Computed values

compound & space group & system & functional & remark & result \\
\hline
CsHSe & Ama2 & - & RS-DDH & - & theoretical energy gap 4.81 eV \\
orthorhombic Ni1 Pd1 Ti5 V1 & Pmm2 & +4.5% (100) biaxial strain & PET-OMat-S (machine-learned potential) & - & lowest zone-center optical phonon frequency (negative if imaginary) 113.9 cm⁻¹ \\
NiZnTe & F-43m & - & DFT-r2SCAN & - & intrinsic resistivity at 300 K 26.3 micro-ohm cm \\
orthorhombic Cu$_3$Ge & - & (001)-plane biaxial strain: +1.5%, cell clamped out of plane & r2SCAN+SOC & - & theoretical energy gap 0.00 eV \\
trigonal B2 Ga1 P2 Sb1 & P3m1 & at 20 GPa & DFT-PBEsol & - & volume per atom 14.3 Å³/atom \\
trigonal C3 Nb5 W1 & P3m1 & - & r2SCAN+SOC & - & volume per atom 13.8 Å³/atom \\
hexagonal Ga2 Ir3 Sr1 & P6/mmm & - & AM05 & doubtful & density of states within about 0.2 eV of the Fermi energy 0.515 states/eV per atom \\
orthorhombic As5 Ga1 In4 & Imm2 & - & DFT-r2SCAN & - & calculated density 5.502 g/cm^3; average nearest-neighbor distance 2.569 Å; cell parameter a 4.255 Å; b lattice parameter 21.30 Å; unit-cell parameter c 6.019 Å; mean bond length between the As site and its 4 nearest neighbours 2.608 Å \\
orthorhombic Mg5 Pd3 Sc1 Zn3 & Imm2 & - & DFT-r2SCAN & - & lowest zone-center optical phonon frequency (negative if imaginary) 24.19 cm⁻¹ \\
Cs2Sr2PBi & P4mm & - & SevenNet-l3i5 (machine-learned potential) & - & lowest zone-center optical phonon frequency (negative if imaginary) 28.75 cm⁻¹ \\
tetragonal Au1 Cu1 Lu10 & I4/mmm & - & PET-OMAD-S (machine-learned potential) & - & lowest zone-center optical phonon frequency (negative if imaginary) 44.18 cm⁻¹ \\
ZrNb2C2 & Immm & - & HSEsol+SOC & - & theoretical energy gap 0.00 eV \\
rhombohedral As1 Mo3 P2 & R32 & - & DFT-r2SCAN & - & speed of sound (longitudinal, polycrystalline) 7.096 km/s; polycrystalline transverse sound velocity 4.117 km/s; Debye temperature from elastic wave velocities 551.5 K \\
trigonal Al1 As3 Ga5 P3 & P3m1 & - & DFT-PBEsol & - & directionally averaged hole effective mass (harmonic mean) 0.170 m_0; polycrystalline shear modulus in the Voigt-Reuss-Hill approximation 46.78 GPa; E$_{VRH}$ 116.7 GPa; elastic stiffness constant C$_{11}$ 147.9 GPa; elastic stiffness constant C$_{12}$ 46.41 GPa \\
tetragonal Al1 As1 In4 P4 & I$\bar{4}$m2 & - & PET-OMAD-S (machine-learned potential) & - & polycrystalline shear modulus in the Voigt-Reuss-Hill approximation 30.53 GPa; E$_{VRH}$ 79.30 GPa; elastic stiffness constant C$_{11}$ 114.2 GPa; elastic stiffness constant C$_{12}$ 30.31 GPa; elastic stiffness constant C$_{13}$ 52.47 GPa; elastic stiffness constant C$_{33}$ 91.64 GPa \\
hexagonal Ag1 Al2 Cu1 O4 & P$\bar{6}$m2 & - & DFT-HSE06 & - & theoretical energy gap 2.48 eV \\